compound & symmetry & method & remark & area-normalized bulk ballistic conductance G$_{bal}$/A along [10$\bar{1}$] at room temperature [×10¹⁵ S/m²] \\
\hline
Ni & Fm$\bar{3}$m & r2SCAN on rescaled PBEsol geometries & not checked against measurements & 1.70 \\